* gallium monophosphide (GaP) (F4̄3m), primary Ga recoil, primary knock-on atom with 4 bonds to P, directed along [-1 0.15 0.55], 46° from head-on with a bonded neighbor, aimed 1.1 Å wide of the P atom 4.4 Å ahead, 144-atom system at 0 K: r2SCAN molecular dynamics (remark: not checked against measurements; may depend on the cell's size, as an interstitial ended nearer an image of its vacancy) threshold displacement energy for any permanent damage 26.0 eV, minimum recoil energy to create a vacancy–interstitial pair of either the recoiling atom or another atom 26.0 eV